Calculated properties

TiWO5 [Cm] by r2SCAN+U -> B0 149 GPa
CrAl4 [Im-3m] by DFT (r2SCAN) -> B0 95 GPa